Computed values

According to PBE, a zinc atom occupying an iron lattice site in L12 FeNi₃ (25% Zn doping) has an electronic DOS in a window of about ±0.4 eV centered on the Fermi energy of 0.828 states/eV per atom, a spin polarisation near the Fermi level of -49.44 %, a total spin moment ms of the cell of 15.07 Bohr magnetons and a maximum local spin moment of 2.902 Bohr magnetons.

At the PBEsol level, a tantalum atom occupying a zirconium lattice site in OsZrP [P6̄2m] (16.7% Ta doping) shows an electronic DOS in a window of about ±0.4 eV centered on the Fermi energy of 0.434 states/eV per atom.

According to PBE, HgSr [Pm3̄m] has an electronic DOS in a window of about ±0.4 eV centered on the Fermi energy of 0.692 states/eV per atom, a free-carrier plasma energy averaged over all directions of 4.975 eV and an orientationally averaged ρλ figure of merit of 14.92 10⁻¹⁶ Ω m².

According to PBE, a bismuth atom occupying a silicon lattice site (site 1 of 2) in NbTaSi₂C₄ [P3m1] (1-in-8 replacement) has an electronic DOS in a window of about ±0.4 eV centered on the Fermi energy of 0.356 states/eV per atom.

According to PBE, N substituting for O (next to 2 Ru) in LaSbRu2O6 [R3] (8.33% N) (remark: doubtful: the average over energy may be far from the value at the Fermi level itself, and can even change the other way) has an electronic DOS in a window of about ±0.4 eV centered on the Fermi energy of 0.374 states/eV per atom.

At the r2SCAN level, Ti₂LiO₄ [Imm2] shows an electronic DOS in a window of about ±0.4 eV centered on the Fermi energy of 0.224 states/eV per atom.

According to RPBE, Zn substituting for In in Zr2InC MAX phase [P63/mmc] (25% Zn) has an electronic DOS in a window of about ±0.4 eV centered on the Fermi energy of 0.452 states/eV per atom.

According to PBE+D3(BJ), a neutral niobium-site vacancy in NbHfS₄ [P3̄m1] (24-atom supercell) has an electronic DOS in a window of about ±0.4 eV centered on the Fermi energy of 0.248 states/eV per atom.

At the PBEsol level, Zr₂N [P4₂/mnm] shows an electronic DOS in a window of about ±0.4 eV centered on the Fermi energy of 0.512 states/eV per atom.

According to PBEsol, AuPdTi₂ [Pmm2] has an electronic DOS in a window of about ±0.4 eV centered on the Fermi energy of 1.135 states/eV per atom.

At the r2SCAN level, a fluorine atom occupying a carbon lattice site in TiHf₂CN₂ [P3m1] (1-in-4 replacement) shows an electronic DOS in a window of about ±0.4 eV centered on the Fermi energy of 0.327 states/eV per atom.

According to r2SCAN+SOC, Cl substituting for N in WMoN2 [P63/mmc] (1 in 16) has an electronic DOS in a window of about ±0.4 eV centered on the Fermi energy of 0.439 states/eV per atom.

According to PBE, Si₂CGe [P4̄m2] has an electronic DOS in a window of about ±0.4 eV centered on the Fermi energy of 0.195 states/eV per atom.

At the PBEsol level, neutral antisite silver on the antimony sublattice in L11 AgSbTe₂ (28-atom supercell) shows an electronic DOS in a window of about ±0.4 eV centered on the Fermi energy of 0.329 states/eV per atom.

At the PBEsol level, Hf2NbZr3Zn6 [Cmm2] shows an electronic DOS in a window of about ±0.4 eV centered on the Fermi energy of 0.653 states/eV per atom and a ΔE_mix vs. P4mm HfZrZn₂ and P4mm NbZrZn₂ of 0.141 meV/atom.

At the PBE level, a neutral N vacancy (6-fold site) in Zn3BN3 [P4/mmm] (28-atom cell) shows an electronic DOS in a window of about ±0.4 eV centered on the Fermi energy of 0.101 states/eV per atom.

At the PBEsol level, a neutral manganese-site vacancy (13-fold site) in Mn₂As [P4/nmm] (24-atom supercell) shows an electronic DOS in a window of about ±0.4 eV centered on the Fermi energy of 0.733 states/eV per atom, a spin polarisation near the Fermi level of -16.65 %, a total spin moment ms of the cell of 36.35 Bohr magnetons and a maximum local spin moment of 3.021 Bohr magnetons.

At the PBE level, PtAu3Ag [P1] shows an electronic DOS in a window of about ±0.4 eV centered on the Fermi energy of 0.342 states/eV per atom.

At the PBEsol level, Cr₅P₄I₄ [P3m1] shows an electronic DOS in a window of about ±0.4 eV centered on the Fermi energy of 0.344 states/eV per atom, a spin polarisation near the Fermi level of 32.96 % and a maximum local spin moment of 2.469 Bohr magnetons.

At the PBEsol level, NbNi3 [Pmmn] shows an electronic DOS in a window of about ±0.4 eV centered on the Fermi energy of 0.662 states/eV per atom.

According to PBE, Ti3WC2 [Ima2] has an electronic DOS in a window of about ±0.4 eV centered on the Fermi energy of 0.698 states/eV per atom.

At the PBEsol level, a vanadium atom occupying a tungsten lattice site in tetragonal WSi₂ (+2% biaxial strain in the (001) plane, 1/9 doping) shows an electronic DOS in a window of about ±0.4 eV centered on the Fermi energy of 0.185 states/eV per atom.

According to PBE+D3(BJ), As substituting for Te (next to 3 Ta) in TaWSe2Te2 [P3m1] (1 in 8) has an electronic DOS in a window of about ±0.4 eV centered on the Fermi energy of 0.472 states/eV per atom.

At the PBEsol level, an antimony atom occupying a tin lattice site (8-fold site) in shandite-type Sn₂Ni₃S₂ [R3̄m] (1-in-8 replacement) (remark: doubtful) shows an electronic DOS in a window of about ±0.4 eV centered on the Fermi energy of 0.451 states/eV per atom.

According to PBE, a neutral cobalt-site vacancy (site 2 of 3) in NiCo₅Fe₆ [Pmmm] (24-atom supercell) has an electronic DOS in a window of about ±0.4 eV centered on the Fermi energy of 0.806 states/eV per atom, a spin polarisation near the Fermi level of -61.99 %, a total spin moment ms of the cell of 50.75 Bohr magnetons and a maximum local spin moment of 2.837 Bohr magnetons.

At the PBEsol level, TiZrHf₂N₄ [P2/m] shows an electronic DOS in a window of about ±0.4 eV centered on the Fermi energy of 0.363 states/eV per atom, a polycrystalline shear modulus in the Voigt-Reuss-Hill approximation of 171.0 GPa, an E_Hill of 425.7 GPa and a VRH Poisson's ratio of 0.244.

According to PW91, Ag substituting for Pd in Pd [Fm-3m] (3.7% Ag) (remark: doubtful) has an electronic DOS in a window of about ±0.4 eV centered on the Fermi energy of 1.494 states/eV per atom.

At the PBE level, a magnesium atom occupying an indium lattice site (next to 1 P and 3 Sb) in In₃PSb₂ [P3m1] (1-in-12 replacement) shows an electronic DOS in a window of about ±0.4 eV centered on the Fermi energy of 0.159 states/eV per atom.

According to PBE, a germanium atom occupying an arsenic lattice site in Mn₃Ba₂As₂O₂ [I4̄m2] (1-in-8 replacement) has an electronic DOS in a window of about ±0.4 eV centered on the Fermi energy of 0.289 states/eV per atom, a total spin moment ms of the cell of 17.82 Bohr magnetons and a maximum local spin moment of 3.939 Bohr magnetons.

At the PBE level, CaPbH₄ [Pmn2₁] shows an electronic DOS in a window of about ±0.4 eV centered on the Fermi energy of 0.034 states/eV per atom.

At the PBEsol level, a neutral tellurium-site vacancy in a sheet of TiSTe (supercell of 36 atoms at an in-plane biaxial strain of +3%) shows an electronic DOS in a window of about ±0.4 eV centered on the Fermi energy of 0.474 states/eV per atom, a spin polarisation near the Fermi level of 13.88 %, a total spin moment ms of the cell of 1.546 Bohr magnetons and a maximum local spin moment of 0.152 Bohr magnetons.

According to PBEsol, ordered GaSb₀.₇₅As₀.₂₅ [P4̄3m] has an electronic DOS in a window of about ±0.4 eV centered on the Fermi energy of 0.040 states/eV per atom, a polycrystalline shear modulus in the Voigt-Reuss-Hill approximation of 32.77 GPa, an E_Hill of 82.03 GPa, a ΔE_mix vs. F4̄3m GaAs and F4̄3m GaSb of 21.44 meV/atom, a VRH Poisson's ratio of 0.252 and an empirically estimated Vickers hardness of 4.949 GPa.